DFT results

* the gas-phase ligand exchange Al(CH3)2Cl + SnCl4 → Al(CH3)Cl2 + Sn(CH3)Cl3: ωB97M-V//ωB97X-D3(BJ) κ_Eckart (highest TS, 100 °C) 1, κ_Eckart (highest TS, 200 °C) 1, κ_Eckart (highest TS, 300 °C) 1, κ_Eckart (highest TS, 400 °C) 1
* a 4-atom Co cluster on bare GaN(10-10), lowest form found, unreacted with the surface: HSE06+D3(BJ)//r2SCAN+rVV10 (remark: the same calculation in r2SCAN+rVV10 missed its lab check; the intact adatom is only metastable; the flat form isn't level) energy released per atom when isolated adatoms aggregate into the cluster (positive if exothermic) 0.33 eV
* aminated monoclinic HfO2(001), with 3.8 bridging NH2 and 3.8 bridging OH per nm², recoil ejection of H from the surface, kick along the outward normal to the H atom, which has 1 H-N bond to the surface and is outermost, 1.06 nm² cell at 0 K: r2SCAN (remark: not checked against measurements) rigid dissociation energy for loss of neutral H (no atoms relaxed) 5.09 eV
* first transition state in the aqueous cleavage of the Si-O bond of Si(OH)3-OGe(OH)3 (a cluster model of SiGe's oxide) by H3PO4 with H3O⁺, 3 further explicit waters, etchant at 1 mol/L, its parts already together, associative path; at this point: Si-O forms: ωB97M-V/SMD//B3LYP-D4 Si-O Wiberg bond order (bond to the leaving group) 0.70, partial charge on the central Si from IAO population analysis 1.89 e, partial charge on the leaving oxygen from intrinsic atomic orbital analysis -0.97 e, Wiberg bond order of the Si–O bond being formed 0.25
* amorphous 1:4:1 indium-gallium-zinc oxide, O atom (bonded to 2 Ga and 1 Zn; 3.69 Å from the defect) at interstitial H (charge -1; as H on metal; nearest metals Zn at 1.6 Å, Ga at 1.8 Å, Ga at 2.4 Å, Ga at 2.8 Å and Ga at 2.9 Å): r2SCAN (remark: not checked against measurements; a learned potential made the glass; usually not the lowest form at this charge; includes a lasting rearrangement of the glass; without the cell's charged background, about 0.2 eV higher per unit of positive charge; with the core hole its sign may differ) ΔE_B(O 1s, initial state) with respect to the pristine-film O average -0.37 eV, initial-state ΔBE(O 1s) vs. the same atom without the defect -0.21 eV
* hexagonal La2O3 [P-3m1], substitutional Sb impurity at the La site, net magnetization 1 μB (q = -1), 0 μB (q = -2), metastable geometry for q = -1: DD-r2SCAN (remark: one charge is never the lowest (negative U); from an extrapolated curve; such barriers missed their lab check, and real ones can be far lower) classical e⁻ capture barrier (CCD curve crossing, q_initial = -1) 0.27 eV
* anatase TiO2(101) fluorinated to 5.2 terminal and 5.2 bridging F per nm², O atom (bonded to H and C, and to Ti of the surface; donating an H bond to F) of intact adsorbed MeOH, adsorbate coverage of 0.86 per nm²: HSE06 ΔSCF on r2SCAN+rVV10 geometries (remark: its lab check passed, but had no case like this) O 1s core ionization energy (relative to the vacuum level of the surface with no adsorbate, calibrated using one experimental peak) 540.01 eV, oxygen 1s core-electron binding energy shift (ΔCEBE) from the same level in the substrate 2.47 eV
* Ag adatom on Ir(110): RPBE (remark: the same calculation in r2SCAN+rVV10 missed its lab check on metal adatoms) E_b of the adatom relative to the free atom (negative = bound) -2.423 eV
* amorphous In-Ga mixed oxide with a molar In-to-Ga ratio of 1:5, O atom (bonded to 3 Ga at 1.81 to 2.11 Å), defect-free, melt-quenched sample 6: HSE06 on r2SCAN geometries (remark: such values missed their lab check; a learned potential made the glass) NQCC C_Q for ¹⁷O 4.56 MHz
* ZrC [Fm-3m], Rh on C's site, rich limits set by the pure elements or spontaneous vacancies, ignoring other compounds: RPBE on r2SCAN geometries (remark: not checked against measurements) defect formation energy of dissolved Rh, Zr-rich chemical potentials, bulk Rh reference 3.33 eV, defect formation energy of dissolved Rh, C-rich chemical potentials, bulk Rh reference 4.20 eV
* amorphous SiO2 with a surface Si-CH3 density of 4.1 nm⁻², N atom (in a molecule with no bond to the surface; bonded to 2 C and Zr; one of 3 alike) of intact adsorbed ZrCp(NMe2)3, adsorbate coverage of 0.69 per nm²: r2SCAN ΔSCF on r2SCAN+rVV10 geometries (remark: not checked against measurements; one small patch, and a learned potential made the glass) ΔE_B(N 1s) referenced to the mean of 3 N atoms bonded to 2 C and Zr in gas-phase CpZr(NMe2)3 -0.74 eV, initial-state part of the N 1s shift (relative to N bonded to 2 C and Zr in gaseous ZrCp(NMe2)3, a mean over 3 such atoms) -0.05 eV, final-state (screening) part of the N 1s shift (relative to N bonded to 2 C and Zr in gaseous ZrCp(NMe2)3, a mean over 3 such atoms) -0.69 eV
* β-Ga2O3 (C2/m) with substitutional Ta_Ga at a concentration of 3.2×10²¹ cm⁻³ (8.33% of Ga sites), r2SCAN cell dimensions of the dopant-free crystal, periodic neutral dopants on 6-coordinate sites with O ligands, local point group m, spin-orbit effects excluded: TASK on r2SCAN geometries (remark: not checked against measurements; dopant states pin the Fermi level, so the carrier count is an estimate) ε_F − ε_c for rigid undoped-host bands at matched electron concentration 1.135 eV, rigid-band DOS at E_F of the host at the same n-type carrier concentration 2.1e+21 per eV per cm³
* a-Al2O3/a-SiO2 interface with a nearby oxygen vacancy, d_int = 2.6 Å (in a-Al2O3, from interface #1): TASK (remark: one site in one model; a metastable level in HSE06; the glass itself may hold the carrier; the same calculation in HSE06 missed its lab check) E_t − E_v (0/-1), a-Al2O3 5.39 eV
* NH3* dissociation into NH2* + H* on the Mo(110) surface at an acac coverage of 1.7 nm⁻², 1.75 nm² cell, acac: acetylacetonate: RPBE//rev-vdW-DF2 (remark: the search may have missed a lower arrangement of the layer) forward activation barrier from the adsorbed reactant 0.92 eV, reverse E_a relative to isolated adsorbed products 1.84 eV
* β-Si3N4(10-10) (NH2: 4.5 nm⁻², NH: 4.5 nm⁻²), band of the symmetric C-H stretch of CH3 bonded to Si (3 modes per cell) at the reacting site after the step N-H* + SiMe3(NMe2) → N-SiMe3* + HNMe2, A_cell = 1.3 nm²: rev-vdW-DF2 (remark: such values missed their lab check in r2SCAN+rVV10; the product may have lower forms) harmonic band position averaged over modes with intensities as weights 2924 cm⁻¹
* Mn substituting for Co at the coincidence interface of Si-terminated CoSi2(111) with N-terminated wurtzite AlN(000-1), 1 solute per 1.10 nm², 9:13 surface unit cell match, twist angle 13.9°, AlN strain 0.7% and 0.7%: r2SCAN (remark: not checked against measurements; an idealized interface, with no sites tried inside the AlN) E_seg,min (from a substitutional site in bulk CoSi2, negative if bound) -1.38 eV
* 4H-CSi, substitutional Al impurity at the Si site complexed with F in an interstitial position, 4H polytype, charge -1, spin 1/2, on the hexagonal site of Si, about C1 symmetry, nucleus: Al with 1 F at 1.77 Å and 3 C at 1.94 to 1.99 Å, part of the defect, 2.44 Å from the atom with the most spin: PBEsol on HSE06 geometries (remark: this charge is never the stable one; the isotropic part lacks core polarization) isotropic hyperfine parameter a for ²⁷Al -4.40 MHz, axial part b of the aluminum-27 hyperfine interaction (A∥ = A_iso + 2b) 5.86 MHz
* t-Hf0.75Zr0.25O2:Al (P42/nmc) with 12.5% Al on the cation sublattice and 3.12% charge-compensating V_O on the O sublattice, cell and ions relaxed to zero stress, single Hf21Zr7Al4O62 SQS cell: HSE06 on r2SCAN+rVV10 geometries (remark: not checked against measurements; the tetragonal cell is distorted, and is tetragonal only on average) calculated bandgap (counting any defect levels) 5.61 eV
* tert-butylacetylene dicobalt hexacarbonyl on bare Al(111), non-dissociative adsorption, θ = 0.91 nm⁻²: r2SCAN+rVV10 (remark: this method missed its lab check; at best metastable, as a reacted form is lower in r2SCAN+rVV10) adsorption energy, negative when adsorption is favourable -0.76 eV
* H/Si(111) (H-capped everywhere but the reacting site), band of the Si-Si stretch of SiH3 bonded to Si (mixed with the motion of the slab's own bonds; 2 modes per cell) at the reacting site after the step Si2H6(g) → SiH3* + SiH3* (at two neighbouring top atoms (bare Si and bare Si)), A_cell = 1.2 nm²: PBEsol (remark: not checked against measurements; the product may have lower forms; rough, from few k-points) in-plane IR intensity per cell (x + y) 0.0 km/mol
* β-Ga2O3 (C2/m) with substitutional Ta_Ga at a concentration of 1.6×10²¹ cm⁻³ (4.17% of Ga sites), neutral periodic dopants (6 O neighbours), undoped r2SCAN lattice, m site symmetry: r2SCAN (remark: not checked against measurements) SOC-induced change in E_F − E_CBM (undoped host, rigid-band approximation, same electron concentration) 0.000 eV
* amorphous 1:3:2 indium-gallium-zinc oxide, O atom (neighbours Zn at 1.94 Å (which has 4 O), Zn at 2.01 Å (4 O), Zn at 2.06 Å (4 O), In at 2.17 Å (6 O)), sample 8, generated by quenching, no defect introduced, smeared by 1 eV, energy axis anchored to the peak position measured for ZnO: r2SCAN with half a core hole (remark: not checked against measurements; a learned potential made the glass) X-ray absorption cross-section σ at O K-edge peak 1 of 3 1.00 Mb, O K-edge absorption cross section at the 2nd of 3 peaks 1.05 Mb, σ_peak (O K-edge XAS, peak 3 of 3) 1.13 Mb
* amorphous Ga-Zn oxide (Ga:Zn = 1:1), O atom (neighbours Ga at 1.82 Å (which has 4 O), Ga at 1.83 Å (4 O), Zn at 1.93 Å (4 O)), defect-free, quenched sample 5, 1 eV broadening, energy scale calibrated to ZnO's measured peak: r2SCAN with half a core hole (remark: not checked against measurements; a learned potential made the glass) X-ray absorption cross-section σ at O K-edge peak 1 of 2 1.13 Mb, O K-edge absorption cross section at the 2nd of 2 peaks 1.48 Mb
* substitutional Ga at the Ti site 1.1 Å below the Si/Ti-terminated Ti5Si3(0001) surface: r2SCAN+rVV10 on rescaled rev-vdW-DF2 geometries (remark: the same calculation in rev-vdW-DF2 missed its lab check on pure metals; the slab may have a lower magnetic state) Ga-on-Ti defect formation energy E_f (chemical potentials: gas-phase GaH3 − 3/2 H2 for Ga, elemental solid for Ti) 0.12 eV
* amorphous In-Ga-Zn oxide (In:Ga:Zn = 5:1:3), metal with a share of the trapped electrons at interstitial H (charge -1; with two electrons trapped on metals): r2SCAN ΔSCF (remark: not checked against measurements; a learned potential made the glass; most sites may ionize in a larger cell; some sites aren't minima in HSE06; most sites include a lasting rearrangement of the glass; most sites are probably less stable than at charge +1) In 3d binding energy shift scatter (1σ, 32 sites where the selected atom is In) 0.27 eV
* bilayer of HfSSe (Se-Hf-S from the bottom) on ZrS2 in AbC BaC stacking, bottom-up stacking notation, uppercase anions, strained into a commensurate 1×1 cell: r2SCAN+rVV10 (remark: not checked against measurements) valence band edge E_v at the zone centre relative to the vacuum above the top surface -6.113 eV, proportion of the valence-band-edge state localised in layer 1 from the bottom 0.00 %, proportion of the valence-band-edge state localised in layer 2 from the bottom 100 %, CBM at M vs. vacuum (top surface) -5.267 eV, layer-projected weight of the conduction band minimum (CBM) on layer 1 from the bottom 99 %, layer-projected weight of the conduction band minimum (CBM) on layer 2 from the bottom 1 %
* the reaction WCl6* + AlH3* → WCl5* + AlH3Cl* on W(110): rev-vdW-DF2 (remark: this method missed its lab check; close to its periodic image, so may depend on the cell's size; the path may rise further; only an estimate, as no saddle converged; further bonds break past the saddle) activation barrier with respect to the separately adsorbed reactants 0.45 eV
* rhombohedral FOY, substitutional Ni impurity at the Y site, atoms exchanged with reservoirs of the pure elements: HSE06 (remark: a hybrid suits this metal reservoir poorly; not checked against measurements) formation energy for E_F in the middle of the band gap 7.20 eV, defect charge state q (E_F at midgap) -1 e, E_f(q = +3, E_F = E_VBM) 5.88 eV, E_f(q = +2, E_F = E_VBM) 6.34 eV, E_f(q = 0, E_F = E_VBM) 8.51 eV, E_f(q = -1, E_F = E_VBM) 10.52 eV
* the aqueous cleavage of the Si-O bond of Si(OH)2F-OH by F⁻ with NH4⁺, 3 further explicit waters, etchant at 1 mol/L, its parts already together, associative path: r2SCAN-D4/SMD//B3LYP-D4 (remark: this method missed its lab check; a structure keeps a stray imaginary mode) second-intermediate free energy referenced to the free reactants (adduct, 25 °C) 37.6 kJ/mol
* amorphous In-Zn mixed oxide with a molar In-to-Zn ratio of 5:1, In atom (bonded to 5 O; to 6 O without the defect; 3.68 Å from the defect) at interstitial H (charge -1; as H on metal; nearest metals In at 1.9 Å, In at 2.0 Å, In at 2.9 Å, In at 3.1 Å and In at 3.3 Å): r2SCAN (remark: such values missed their lab check, which had only other elements; a learned potential made the glass; usually not the lowest form at this charge; includes a lasting rearrangement of the glass) QCC C_Q for In-115 352 MHz, EFG asymmetry parameter η 0.54
* fully strained Si0.5Ge0.5 epilayer on (001)-oriented silicon, Si atom (bonded to 4 Si at 2.34 to 2.60 Å; 2.1 Å from the defect's centre; 7.7 Å into the Si0.5Ge0.5 from the other interface) at a Ge vacancy (charge -2; 7.8 Å into the Si0.5Ge0.5 from the interface) in a stack: HSE06 ΔSCF (remark: atoms' shifts narrowly missed their lab check; one small model of the interface; the frozen core made Si's shifts 12% too large in test molecules) ΔE_B(Si 2p) relative to the same atom in the defect-free system -0.72 eV
* Si2N2O [Cmc21], F on O's site next to O on N's site, charge +1, spin 1/2, about C1 symmetry, nucleus: O with 2 Si at 1.60 to 1.64 Å, 3.51 Å from the atom with the most spin: HSE06 (remark: this charge is never the stable one) principal component of A(¹⁷O) with the smallest absolute value -1.14 MHz, ¹⁷O HFC principal value A_ii (second largest in magnitude) -1.16 MHz, principal component of A(¹⁷O) with the largest absolute value -6.05 MHz, core-polarization contribution to the ¹⁷O isotropic hyperfine coupling constant 1.07 MHz